At the HSE06 on r2SCAN geometries level, a Zn atom (with a share of the trapped electrons; neighbours O at 1.92 and 1.98 Å; nearest metal Zn at 2.40 Å; 2.07 Å from the defect) at an O vacancy holding one H (charge -1; as H on metal; the missing O was bonded to 1 In and 3 Zn; nearest metals Zn at 1.9 Å, Zn at 2.1 Å, In at 2.3 Å, Zn at 2.4 Å and Zn at 2.8 Å) in amorphous indium-zinc oxide (1:2 In:Zn) (remark: such values missed their lab check; a learned potential made the glass; it may ionize in a larger cell; metals trap two of the electrons, and in HSE06 such forms are almost never as stable as charge +1) shows a ⁶⁷Zn quadrupolar coupling constant C_Q of 45.9 MHz and a quadrupolar asymmetry parameter η_Q of 0.34.
At the HISS level, Pd on Ti's site in tetragonal SrTiO3 in I4/mcm (net spin 0 μB at charge 0 and 1 μB at charge -1) (remark: depends on the cell's size; may include a distortion of the host itself) shows a ΔQ in the one-dimensional configuration coordinate diagram (0/-1) of 3.31 amu^½ Å and a largest atomic displacement between the 0 and -1 charge states of 0.22 Å.
According to G0W0 from r2SCAN + r2SCAN+rVV10 relaxation energies, C replacing Ge in triclinic Ge₄SeS₃ in P1̄ (ordered alloy, 2i site coordinated by 2 S and 1 Se, mean distance 2.47 Å) (remark: not converged with the cell's size; not checked against measurements) has a double acceptor level (1-/2-) above E_v of 1.45 eV.
At the harmonic transition-state theory on optB88-vdW//rev-vdW-DF2 level, SiHCl₃* dissociation into SiHCl₂* and Cl* on Si-terminated C54 TiSi₂(111) with 8.8 Si adatoms per nm² (supercell area of 1.36 nm²) (remark: the same calculation in rev-vdW-DF2 missed its lab check on clean surfaces' barriers) shows a log10 k_f(200 °C) in s⁻¹ of 2.7, a log10 k_f(300 °C) in s⁻¹ of 4.3, a log10 k_f(400 °C) in s⁻¹ of 5.5, a log10(k_rev/s⁻¹) at 300 °C, per site at unit coverages of 0.7 and a log10 of the reaction probability per gas-surface collision at 300 °C of -7.7.
According to DD-PBE0 on HSE06 geometries, a pair made of Mg replacing Hf and Y replacing Hf in HZO (HfZrO₄) in Pc (polar orthorhombic phase, Hf and Zr in alternate (001) planes, charge 0, spin 1/2, about C1 symmetry, nucleus: O with 2 Zr at 2.03 to 2.06 Å and 1 Y at 2.25 Å, 2.66 Å from the atom with the most spin) (remark: a lower, rearranged state exists) has a ¹⁷O Fermi contact term of -5.28 MHz, a uniaxial hyperfine constant b of the oxygen-17 nucleus (A∥ = a + 2b) of -4.86 MHz, a ¹⁷O C_Q of 1.05 MHz and a N↑ − N↓ in the atom's Voronoi cell of 0.027 electrons.
At the DFT (r2SCAN) level, Zr at the Mo(110)/TiN(001) coincidence interface (solute on an Mo site, 3.2 Å from the interface, 0.84 nm²/solute, 12:10 matched surface cells, rotated 26.2°, TiN strained by -1.9%/-4.1%) (remark: not checked against measurements; an idealized interface, with no sites tried inside the TiN) shows a solute binding energy relative to a substitutional site in bulk Mo, negative if bound of -0.51 eV.
At the DFT (r2SCAN) level, an O atom (bonded to 2 In and 1 Ga; to 2 In and 2 Ga without the defect; 2.51 Å from the defect) at an O vacancy with one H 3.5 Å away (charge -1; as H on metal; the missing O was bonded to 2 In and 1 Ga; the metals nearest to the vacant site are In at 1.7 Å, In at 1.8 Å, In at 2.1 Å, In at 3.0 Å and In at 3.6 Å) in amorphous indium gallium zinc oxide with an atomic ratio of In:Ga:Zn = 4:1:1 (remark: such values missed their lab check; a learned potential made the glass; it may ionize in a larger cell; metals trap two of the electrons, and in HSE06 such forms are almost never as stable as charge +1) shows a ¹⁷O quadrupolar coupling constant C_Q of 4.54 MHz and a quadrupolar asymmetry parameter η_Q of 0.15.
According to DFT (r2SCAN), an O atom (bonded to 1 Ga and 2 Zn; 2.78 Å from the defect) at an O vacancy holding two H (charge 0; as two H on metals; the missing O was bonded to 4 Zn; nearest metals Zn at 2.0 Å, Zn at 2.1 Å, Zn at 2.4 Å, Zn at 2.8 Å and Zn at 2.9 Å) in amorphous Ga-Zn oxide (Ga:Zn = 1:5) (remark: such values missed their lab check; a learned potential made the glass; includes a lasting rearrangement of the glass; the sign means little, as η is near 1) has a ¹⁷O quadrupolar coupling constant C_Q of -5.00 MHz and a quadrupolar asymmetry parameter η_Q of 0.92.
At the r2SCAN+rVV10 level, a freestanding HfO₂ membrane with (101) faces and 8 cation layers, derived from the polar oIII polymorph (Pca2_1) (c-axis polarization, 5 H₂O added to each side of the slab, in-plane cell area 36 Å²) (remark: not checked against measurements; some molecules are loosely bound and turn easily; sensitive to the arrangement of H; the k-mesh can miss a band edge) shows an ionisation energy of the positively polarised face of 3.60 eV and an ionization potential of the negatively polarized surface of 7.66 eV.
According to rev-vdW-DF2, Rh(CH₃)(CO)₂(ads) on Rh(100) has a shortest Rh_ads–Rh_surf distance of 2.59 Å, a shortest adsorbate-to-substrate C–Rh bond distance of 1.98 Å, a r_max(Rh–C), adsorbate-internal bonds of 2.41 Å, a r_max(C–H), adsorbate-internal bonds of 1.15 Å, a Rh–H bond distance in the adsorbate of 1.93 Å and a C–O bond distance in the adsorbate of 1.18 Å.
According to r2SCAN-D4//ωB97X-D3(BJ), gaseous BMe2(Me-amd) (name: (N,N'-dimethylacetamidinato)dimethylborane) (remark: not checked against measurements; the ion is at best metastable) has an E(neutral) − E(anion) at the anion's equilibrium geometry of 0.54 eV.
At the r2SCAN with semicore states level, an O atom (bonded to 3 Ga at 1.84 to 1.94 Å) in amorphous gallium-zinc oxide (2:1 Ga:Zn) (pristine structure from quench run 8) (remark: such values missed their lab check; a learned potential made the glass) shows a ¹⁷O quadrupolar coupling constant C_Q of 5.24 MHz.
According to binary-encounter-Bethe (BEB) theory on G0W0 levels//ωB97X-D3(BJ), gaseous ReOCl2 (name: dichlorooxorhenium) (remark: not checked against measurements) has a total electron-impact ionization cross section at 10 eV of 0.179 Å², a total electron-impact ionization cross section at 12 eV of 0.603 Å², a total electron-impact ionization cross section at 15 eV of 1.95 Å², a total electron-impact ionization cross section at 20 eV of 5.11 Å², a total electron-impact ionization cross section at 30 eV of 9.22 Å² and a total electron-impact ionization cross section at 50 eV of 12.5 Å².
At the LAK ΔSCF on r2SCAN geometries level, an O atom (bonded to 3 Hf at 1.97 to 2.78 Å; 3.0 Å from the defect's centre; 4.5 Å into the monoclinic HfO2(010) from the electrode's outer plane) at interstitial O (4.1 Å into the monoclinic HfO2(010) from the electrode's outer plane) in a stack of monoclinic HfO2(010) between TiN(001) electrodes (remark: atoms' shifts narrowly missed their lab check; one small model of the interface; the stack has a lower, rebuilt form; includes a wider rearrangement of the stack; atoms move off their sites) shows an E_B(O 1s, with defect) − E_B(O 1s, same atom without defect) of -0.78 eV.
According to rev-vdW-DF2, CO on Al/Ir-terminated IrAl(110) in the presence of preadsorbed iodine (4.9 × 10¹⁴ atoms/cm²) (supercell area of 1.02 nm²) has a shortest adsorbate-to-substrate C–Ir bond distance of 1.87 Å and a C–O bond distance in the adsorbate of 1.16 Å.
At the r2SCAN+rVV10 level, the removal of one surface atom as TiBr4(g) on previously adsorbate-free (110) face of rutile-structure TiO₂ in which 2 bromine atoms take the place of each of 5.2 oxygen atoms per nm² (1.15 nm² supercell) (remark: not checked against measurements; a rebuilt layer, which a real surface needn't reach; an upper bound; sensitive to the slab's thickness) shows an energy required for removal at the least strongly held site found, any ligands being taken from the surface of 2.33 eV.
According to DFT (PBEsol), the band of the C-H stretch of CH3 bonded to N (the higher in wavenumber of 2 such; 2 modes per cell) at the reacting site after the step SiMe3(NMe2) → SiMe3* + NMe2* on bare Ge(100), with buckled dimers (p(2×2)) (1.3 nm² cell) (remark: not checked against measurements; the product may have lower forms; rough, from few k-points) has an infrared band strength per cell, summed over the two in-plane axes of 130 km/mol.
According to RPBE ΔSCF on r2SCAN+rVV10 geometries, a C atom (in C5H7O; bonded to 2 C, and to 3 Ti of the surface) of reacted acetylacetone (enol) (split into C5H7O (on Ti), O (on Ti) and H (on Ti)) on clean Ti(0001) surface (θ = 0.84 nm⁻²) (remark: not checked against measurements; other products may be lower) has a core-level C 1s binding-energy shift (relative to C bonded to O and 2 C in gaseous Hacac, 1.25, 1.43 and 1.50 Å from its heavy neighbours, after adding the adsorbate-free surface's work function) of -4.70 eV.
At the hybrid DFT (HSE06) level, an Y-site vacancy in cubic yttrium(III) oxide in Ia3̄ (on Y bonded to 6 O at 2.28 Å on average, magnetization 1 μB per cell at charge 0 and 0 μB per cell at charge -1) (remark: one charge is never the lowest (negative U)) shows a ΔQ in the one-dimensional configuration coordinate diagram (0/-1) of 2.93 amu^½ Å and a largest atomic displacement between the 0 and -1 charge states of 0.14 Å.
According to rev-vdW-DF2, atomic Co adsorbed on Al/Co-terminated CoAl(110) precovered with 2.2 I per nm² (supercell area of 0.91 nm²) (remark: this method missed its lab check on clean surfaces) has a formation energy referenced to solid Co of 1.02 eV.
At the DD-PBE0 on HSE06 geometries level, Zn on Ga's site next to Zn on Ga's site in wurtzite GaN in P63mc (charge -1, spin 1/2, about Cs symmetry, nucleus: N with 3 Ga at 1.92 to 1.93 Å and 1 Zn at 2.02 Å, 3.21 Å from the atom with the most spin, mean of 2 alike) (remark: the sign means little, as η is near 1) shows a ¹⁴N nuclear quadrupole coupling constant of 0.48 MHz.
According to hybrid DFT (HSE06), a pair made of Al replacing Si and Zr replacing Si in alpha-quartz silicon dioxide in P3₂21 (ground-state configuration in each charge state) (remark: the pair may not be bound; not checked against measurements) has a ΔE^f (q = -1, E_F = E_v, hydrostatic, ΔV/V_0 = -1.5%) of 97 meV, a ΔE^f (q = -1, E_F = E_v, hydrostatic, ΔV/V_0 = +1.5%) of -95 meV, a strain-induced shift in formation energy under -2% in-plane biaxial strain on (001), q = -1, E_F = E_VBM of 258 meV, a strain-induced shift in formation energy under +2% in-plane biaxial strain on (001), q = -1, E_F = E_VBM of -255 meV, an E_form(ε = -1%) − E_form(ε = 0), uniaxial σ ∥ [100], q = -1, E_F = E_V, lowest-energy orientation of 16 meV and an E_form(ε = +1%) − E_form(ε = 0), uniaxial σ ∥ [100], q = -1, E_F = E_V, lowest-energy orientation of -102 meV.
At the hybrid DFT (HSE06) level, V_Si near the SiO₂/Si₀.₇₅Ge₀.₂₅(001) interface (Si₀.₇₅Ge₀.₂₅ strain-relaxed) (7.9 Å into Si₀.₇₅Ge₀.₂₅ from interface no. 1, site having 1 Ge and 3 Si atoms as bonding partners) (remark: one site in one model; one charge is only metastable; this method missed its lab check) shows an ε_vert(+1→0) − E_VBM(Si₀.₇₅Ge₀.₂₅) of 0.22 eV, a Franck-Condon relaxation energy in charge state 0 after the vertical transition from +1 of 0.26 eV, an ε_vert(0→+1) − E_VBM(Si₀.₇₅Ge₀.₂₅) of -0.33 eV, a Franck-Condon relaxation energy in charge state +1 after the vertical transition from 0 of 0.28 eV and a ΔQ = (Σ m_i ΔR_i²)^½ between charge states +1 and 0 of 7.8 amu^½ Å.
At the LAK on r2SCAN geometries level, Pb-doped InGaZnO₄ (R3m, 6.25% of Zn sites, 7.7×10²⁰ cm⁻³) (gallium and zinc occupying different crystal layers, neutral dopant superlattice, r2SCAN cell parameters of the undoped host, site symmetry m (C_s), SOC excluded) (remark: not checked against measurements) shows a calculated mean energy of the in-gap dopant band (VBM = 0) of 1.25 eV, a calculated offset from the valence band maximum to the bottom of the in-gap dopant band of 1.08 eV, a calculated E_max(in-gap impurity band) − E_v of 1.28 eV, an in-gap impurity band (IB) occupancy of 100 %, a Pb contribution to the impurity band in the band gap of 28 % and a fraction of the in-gap impurity band localized on the nearest neighbors of Pb of 52 %.
According to DFT (r2SCAN), an O atom (bonded to 1 In and 2 Ga; 3.75 Å from the defect) at an O vacancy holding one H (charge +1; as H on metal; the missing O was bonded to 1 In and 2 Ga; nearest metals Ga at 1.9 Å, Ga at 2.1 Å, In at 2.2 Å, Ga at 3.6 Å and Ga at 3.6 Å) in amorphous indium-gallium oxide (1:5 In:Ga) (remark: such values missed their lab check; a learned potential made the glass) has a ¹⁷O quadrupolar coupling constant C_Q of 3.79 MHz and a quadrupolar asymmetry parameter η_Q of 0.52.
According to PBEsol on HSE06 geometries, W on Ga's site in beta-Ga2O3 in C2/m (charge 0, spin 3/2, on the Ga site with 6 O at a mean 2.00 Å, about Cs symmetry, nucleus: W with 6 O at 2.07 to 2.14 Å, part of the defect and with the most spin) (remark: transition-metal guests' couplings missed their lab check; much of the isotropic part may be the PAW potential's error; the PAW potential made test molecules' isotropic parts too large; the orbital term is left out, and may be large; the isotropic part lacks core polarization) has a ¹⁸³W Fermi contact coupling a_iso of -67.4 MHz.
At the HISS level, O interstitial near the amorphous HfO₂/amorphous In₃GaZn₂O₈ interface (distance to interface 1 = 5.1 Å, in a-HfO₂, local coordination 3 Hf + 1 O at q = +2, 3 Hf at q = -2) (remark: one site in one model; shallow levels aren't counted; includes a wider rearrangement of the stack; the defect moves or rebonds away from this site) shows an energetically favored charge state with the Fermi level at the top of the valence band of amorphous In₃GaZn₂O₈ of 2 e and a most stable charge state when E_F lies at the CBM of a-In₃GaZn₂O₈ of -2 e.
According to DFT (r2SCAN), an O atom (bonded to 2 In and 1 Ga; to 3 In without the defect; 3.53 Å from the defect) at interstitial H (charge -1; as a hydroxyl; nearest metals Zn at 2.2 Å, In at 2.4 Å, In at 2.6 Å, In at 2.8 Å and Ga at 3.3 Å) in amorphous indium gallium zinc oxide with an atomic ratio of In:Ga:Zn = 2:3:1 (remark: not checked against measurements; a learned potential made the glass; metals trap two of the electrons, and in HSE06 such forms are almost never as stable as charge +1; without the cell's charged background, about 0.2 eV higher per unit of positive charge; with the core hole its sign may differ) has an O 1s XPS binding energy shift (initial-state approximation) referenced to the mean of all O sites in the defect-free film of -0.68 eV and an initial-state O 1s core-level shift (CLS) from the same atom's binding energy in the pristine structure of -0.77 eV.
At the DD-r2SCAN level, Cu on In's site in zinc-blende InP in F-43m (net spin 1 μB at charge -1 and 0 μB at charge -2) (remark: such values missed their lab check) shows a Franck–Condon relaxation energy in charge state -1 after a vertical transition from charge state -2 of 0.11 eV, a Huang–Rhys factor on the q = -1 potential energy surface, starting from the q = -2 structure of 7.4, an effective phonon frequency ħΩ for charge state -1 in the -1/-2 configuration coordinate diagram of 13 meV, a Franck–Condon relaxation energy in charge state -2 after a vertical transition from charge state -1 of 0.12 eV, a Huang–Rhys factor on the q = -2 potential energy surface, starting from the q = -1 structure of 7.7 and an effective phonon frequency ħΩ for charge state -2 in the -1/-2 configuration coordinate diagram of 13 meV.
At the PBEsol on HSE06 geometries level, a pair made of F replacing O and an O-site vacancy in A-type lanthanum(III) oxide (charge -2, spin 3/2, on the O site with 6 La at a mean 2.73 Å and the O site with 4 La at a mean 2.39 Å, about Cs symmetry, nucleus: O with 4 La at 2.35 to 2.46 Å, 5.98 Å from the atom with the most spin) (remark: the ground state is unsure) shows a ¹⁷O Fermi contact term of -1.87 MHz, a uniaxial hyperfine constant b of the oxygen-17 nucleus (A∥ = a + 2b) of -0.17 MHz, a ¹⁷O C_Q of -0.53 MHz and a N↑ − N↓ in the atom's Voronoi cell of 0.006 electrons.
According to r2SCAN+rVV10, one triplet O2 molecule in amorphous Nb2O5 (at one cell's bottleneck, in a ring of 6 Nb and 6 O atoms, centred 2.33 Å from the nearest atom of the undisturbed glass, closest contact O to O 2.57 Å) (remark: a learned potential made the glass; bonds of the glass change; the search can miss sites where the gas takes an electron or reacts) has a hop length d over the migration barrier of 5.0 Å, a largest net host-atom displacement for the hop across the barrier of 0.7 Å, a migration energy E_m for that individual jump from its shallower side, computed with coarser settings of 0.35 eV and a single-hop migration barrier from the deeper site (coarser settings) of 0.62 eV.
According to r2SCAN+rVV10//rev-vdW-DF2, the reaction Si3H8* → SiH3SiH2SiH2* + H* on Si-terminated CoSi2(111) precovered with 2.7 Me-amd per nm² (1.49 nm² cell, Me-amd: N,N'-dimethylacetamidinate) (remark: the same calculation in rev-vdW-DF2 missed its lab check on clean surfaces' barriers; the layer has a lower arrangement that the search missed; the clean surface's cell may differ in width; the clean surface's value is doubtful) has a ΔE_TS relative to the clean surface (gas-phase reference for both) of 0.41 eV.